First-principles data

Calculations on Rh (Fm-3m) (uniaxial tension along [100] superimposed on a constant hydrostatic pressure of 8 GPa, other stress components relaxed, stress and strain relative to the hydrostatic state) with DFT (r2SCAN) (remark: run without spin, though a magnetic state lies lower at the highest stress; past the first instability in r2SCAN) yield a length of the most stretched Rh–Rh bond at 27.5% tensile strain of 2.982 Å, a length of the most stretched Rh–Rh bond at 30% tensile strain of 3.016 Å, a length of the most stretched Rh–Rh bond at 32.5% tensile strain of 3.051 Å, a length of the most stretched Rh–Rh bond at 35% tensile strain of 3.087 Å, a length of the most stretched Rh–Rh bond at 37.5% tensile strain of 3.123 Å and a length of the most stretched Rh–Rh bond at 40% tensile strain of 3.159 Å.